{"compound": "GdO8RbS2", "space_group": "P2/c, monoclinic", "method": "r2SCAN", "VB effective density of states at room temperature [per cm³]": 1.1e+21, "energy offset ΔE to the next same-spin valence band [eV]": 0.00, "absolute energy difference between the majority- and minority-spin VBMs [eV]": 0.03}
{"compound": "Cl5HgK2Li", "space_group": "Cmc21, orthorhombic", "method": "r²SCAN+rVV10", "⟨q_Bader⟩(K) [e]": 0.86, "⟨q_Bader⟩(Li) [e]": 0.90, "⟨q_Bader⟩(Hg) [e]": 0.94, "⟨q_Bader⟩(Cl) [e]": -0.71}
{"compound": "Al3Ca3CuSn2", "space_group": "P-62m, hexagonal", "method": "r2SCAN", "Fermi-level DOS including spin-orbit effects [per eV per atom]": 0.25}
{"compound": "Au6Cu5Rh", "space_group": "Immm, orthorhombic", "method": "r2SCAN", "number of electrons in occupied 4d states per Rh atom": 8.6, "centre of gravity of the occupied Rh 4d states with respect to the Fermi energy [eV]": -1.66, "number of electrons in occupied 3d states per Cu atom": 9.8, "centre of gravity of the occupied Cu 3d states with respect to the Fermi energy [eV]": -2.45, "number of electrons in occupied 5d states per Au atom": 9.7, "centre of gravity of the occupied Au 5d states with respect to the Fermi energy [eV]": -4.71}
{"compound": "Al2C2Hf3Ta", "space_group": "P3m1, trigonal", "method": "r2SCAN", "ħω_p (intraband, unscreened) [eV]": 3.66, "lowest principal unscreened plasma frequency [eV]": 2.85, "lowest-energy plasmon [eV]": 18.75, "solar absorptance of an opaque sample [%]": 49, "luminous transmittance T_lum for a 10 nm thin film [%]": 31, "hyperbolic window width [eV]": 0.00}
{"compound": "Ce2KO8Pa", "space_group": "P2/m, monoclinic", "method": "r2SCAN", "hole mass 25° off [101] [m0]": 5.1, "hole mass 5° off [10−1] [m0]": 14, "hole effective mass along b [m0]": 20}
{"compound": "Ge3IrNi4Y2", "space_group": "P-4m2, tetragonal", "method": "r2SCAN", "remark": "metallic, and in good metals electrons carry most of the heat", "Pugh ratio (K/G)": 3.45, "longitudinal wave velocity [km/s]": 4.85, "transverse sound velocity [km/s]": 2.22, "mean sound velocity v_m [km/s]": 2.50, "Debye temperature [K]": 297, "κ_L,min [W/mK]": 0.82}
{"compound": "AlTa3", "space_group": "Pm-3n, cubic", "method": "r2SCAN", "Fermi-level DOS including spin-orbit effects [per eV per atom]": 1.37, "atomisation energy per atom including spin-orbit effects [eV atom⁻¹]": 6.69}
{"compound": "AgIn", "space_group": "P-6m2, hexagonal", "method": "r2SCAN", "real part ε_1 of the complex permittivity for 633 nm light": -26, "imaginary part of the relative permittivity at 633 nm": 20}
{"compound": "barium hydroxystannate", "space_group": "P21/c, monoclinic", "method": "r2SCAN", "ΔE(VB1–VB2) [eV]": 0.00}
{"compound": "sodium peroxide", "space_group": "P-62m, hexagonal", "method": "r2SCAN", "band gap pressure coefficient [meV/GPa]": 34.3, "theoretical volume deformation potential of the band gap a_V [eV]": -1.97, "theoretical volume deformation potential of the minimum direct band gap [eV]": -2.73, "bulk modulus [GPa]": 57.4}
{"compound": "CaNi2O18P4V2", "space_group": "Pmc21, orthorhombic", "method": "r²SCAN+U", "magnetic moment at the Ni site [Bohr magnetons]": 1.68}
{"compound": "KRbSeSiTe2", "space_group": "C2/m, monoclinic", "method": "r²SCAN+rVV10", "magnitude of the K quadrupole coupling constant [MHz]": 1.12, "highest pure quadrupole resonance frequency of potassium [MHz]": 0.614, "electric field gradient V_zz at Si [×10²¹ V/m²]": -2.94, "Si-site field-gradient asymmetry parameter": 0.66, "electric field gradient V_zz at Se [×10²¹ V/m²]": 30.3, "Se-site field-gradient asymmetry parameter": 0.15}
{"compound": "C16H14N4NiO6S4", "space_group": "P-1, triclinic", "method": "HSE06", "theoretical bandgap energy [eV]": 2.63}
{"compound": "DyNiSn", "space_group": "P-62m", "method": "r2SCAN", "number of electrons in occupied 5p states per Sn atom": 3.0, "centre of gravity of the occupied Sn 5p states with respect to the Fermi energy [eV]": -2.95}
{"compound": "AsBiP2Zr4", "space_group": "P-6m2, hexagonal", "method": "r2SCAN", "free-carrier plasma frequency [eV]": 2.38, "√⟨v_F²⟩ [×10⁵ m/s]": 4.31, "ρλ [×10⁻¹⁶ Ω m²]": 40.8, "min. plasma freq. [eV]": 1.78, "plasma frequency along the direction where it is highest [eV]": 2.63, "product of resistivity and electron mean free path along the most favourable axis [×10⁻¹⁶ Ω m²]": 34.0}
{"compound": "Al6Ni2Y3", "space_group": "Im-3m, cubic", "method": "r2SCAN", "interband imaginary permittivity ε″ at 3 eV": 16, "interband imaginary permittivity ε″ at 5 eV": 6.9}
{"compound": "copper tantalum sulfide", "space_group": "Pmn21, orthorhombic", "method": "r2SCAN", "conduction-band density-of-states effective mass [m0]": 5.3, "electron effective density of states (Nc) at room temperature [per cm³]": 3e+20, "splitting between the lowest and second-lowest conduction bands [eV]": 0.00, "hole effective mass [m0]": 0.96, "m_h* (DOS) [m0]": 0.93, "VB effective density of states at room temperature [per cm³]": 2.2e+19}
{"compound": "TaRu3", "space_group": "Imm2", "method": "r2SCAN", "⟨q_Bader⟩(Ta) [e]": 1.21, "⟨q_Bader⟩(Ru) [e]": -0.40}
{"compound": "Br2Cl2CuRb2", "space_group": "Cmce, orthorhombic", "method": "r²SCAN+U+rVV10", "magnetic moment per atom [μB per atom]": 0.00}
{"compound": "Sc5PdPt4", "space_group": "P4/mmm", "method": "r2SCAN", "average Bader volume of Sc [Å3]": 10.2, "average Bader volume of Pd [Å3]": 24.3, "average Bader volume of Pt [Å3]": 25.5}
{"compound": "Sr2AgAuO4", "space_group": "C2/m", "method": "r2SCAN", "hull distance [meV atom⁻¹]": 22, "atomisation energy per atom [eV atom⁻¹]": 4.35, "density [g/cm3]": 7.23, "formation enthalpy with spin-orbit coupling [eV atom⁻¹]": -1.708}
{"compound": "Ca4RhZn3", "space_group": "Pmm2, orthorhombic", "method": "r2SCAN", "wavelength of the reflectance dip [nm]": 400, "reflectivity at the bottom of the spectral dip [%]": 50}
{"compound": "FeIr2Ni4", "space_group": "C2/m, monoclinic", "method": "HSE06", "theoretical bandgap energy [eV]": 0.00}